{"formula": "the aqueous oxidation of the Si-P bond of SiH2(OH)-PH2 (a cluster model of phosphorus-doped silicon) by H2O2 with NH3", "case": "3 further explicit waters, etchant at 1 mol/L, its parts already together, multistep oxidation", "xc": "ωB97M-V/SMD//B3LYP-D4", "remark": "this method missed its lab check; the change with temperature is unreliable", "activation free energy at 80 °C (largest rise from the reactants or any earlier minimum) [kJ mol⁻¹]": 65.4, "log10 of the reaction rate per bond in 1/s from the Eyring equation at 80 °C with the preassociated etchant complex at 1 M": 3.2}
{"formula": "H3O⁺-assisted hydrolysis of Si(OSiH3)F2–OSiH3 (a cluster mimicking SiO2) at the Si–O bond in water", "case": "extra explicit waters: 6, etchant: 1 M, mechanism: associative", "xc": "ωB97M-V/SMD//B3LYP-D4", "remark": "this method missed its lab check; the change with temperature is unreliable; probably too high, as the hydronium must stay beside the bond", "activation free energy at 80 °C (largest rise from the reactants or any earlier minimum) [kJ mol⁻¹]": 68.8, "log10 of the Eyring rate constant per bond (s⁻¹) at 80 °C and 1 M etchant": 2.7, "activation free energy at 160 °C (largest rise from the reactants or any earlier minimum) [kJ mol⁻¹]": 87.2, "log10 of the Eyring rate constant per bond (s⁻¹) at 160 °C and 1 M etchant": 2.4}
{"formula": "aqueous oxidation of the Ge-Ge bond of GeH3-GeH3 (a cluster model of germanium) by H2O2 with HF", "case": "extra explicit H2O: 3, etchant: 1 M and preassociated, oxidation: single-step", "xc": "ωB97M-V/SMD//B3LYP-D4", "remark": "this method missed its lab check; the change with temperature is unreliable; B3LYP-D4 and ωB97M-V disagree, so the saddle may be misplaced; probably too high, as this functional overestimates saddles with a long O-O bond; ωB97M-V's barriers for Ge and SiGe are far above those from measured etch rates", "activation free energy at 80 °C (largest rise from the reactants or any earlier minimum) [kJ mol⁻¹]": 179.1, "log10 of the reaction rate per bond in 1/s from the Eyring equation at 80 °C with the preassociated etchant complex at 1 M": -13.6}
{"formula": "aqueous cleavage of the Si-Ge bond of SiH-Ge at a corner of a ten-atom cage cut from silicon and capped with H, as on a (111) face, with Si elsewhere (a cluster model of SiGe) by HF2⁻", "case": "extra explicit waters: 3, etchant: 1 M, mechanism: associative", "xc": "ωB97M-V/SMD//B3LYP-D4", "remark": "this method missed its lab check; the change with temperature is unreliable; rough, as its top isn't a saddle; ωB97M-V's barriers for Ge and SiGe are far above those from measured etch rates", "activation free energy at 80 °C (largest rise from the reactants or any earlier minimum) [kJ mol⁻¹]": 97.3, "log10 of the Eyring rate constant per bond (s⁻¹) at 80 °C and 1 M etchant": -1.5}
{"formula": "Si nitride Si-N scission by H3PO4 (Si(NH2)2(OH)-NHSiH3 cluster, aqueous phase)", "case": "extra explicit waters: 3, etchant: 1 M, mechanism: associative", "xc": "ωB97M-V/SMD//B3LYP-D4", "remark": "this method missed its lab check; the change with temperature is unreliable; probably overstates the barrier, as another protonated group would leave first; ωB97M-V's Si-N barriers are far below those from measured etch rates", "activation free energy at 80 °C (largest rise from the reactants or any earlier minimum) [kJ mol⁻¹]": 56.6, "activation free energy at 160 °C (largest rise from the reactants or any earlier minimum) [kJ mol⁻¹]": 58.7}
{"formula": "the aqueous cleavage of the Ge-O bond of Ge(OH)3-OGe(OH)3 (a cluster model of GeO2) by HF", "case": "1 further explicit water, etchant at 1 mol/L, associative path", "xc": "ωB97M-V/SMD//B3LYP-D4", "remark": "this method missed its lab check; the change with temperature is unreliable", "activation free energy at 80 °C (largest rise from the reactants or any earlier minimum) [kJ mol⁻¹]": 45.3, "log10 of the Eyring rate constant per bond (s⁻¹) at 80 °C and 1 M etchant": 6.2}
{"formula": "the aqueous cleavage of the Si-Si bond of SiH2(SiH3)-SiH3 (a cluster model of silicon) by HF2⁻", "case": "6 further explicit waters, etchant at 1 mol/L, associative path", "xc": "ωB97M-V/SMD//B3LYP-D4", "remark": "this method missed its lab check; the change with temperature is unreliable; rough, as its top isn't a saddle", "activation free energy at 80 °C (largest rise from the reactants or any earlier minimum) [kJ mol⁻¹]": 119.9, "log10 of the Eyring rate constant per bond (s⁻¹) at 80 °C and 1 M etchant": -4.9}
{"formula": "aqueous etch step in which HF breaks the Si-N bond of SiF2-NH in silicon nitride modeled as the ring cluster SiF2NH(SiH2NH)", "case": "extra explicit waters: 3, etchant: 1 M, mechanism: associative", "xc": "ωB97M-V/SMD//B3LYP-D4", "remark": "this method missed its lab check; the change with temperature is unreliable; ωB97M-V's Si-N barriers are far below those from measured etch rates", "activation free energy at 80 °C (largest rise from the reactants or any earlier minimum) [kJ mol⁻¹]": 41.5, "log10 of the Eyring rate constant per bond (s⁻¹) at 80 °C and 1 M etchant": 6.7}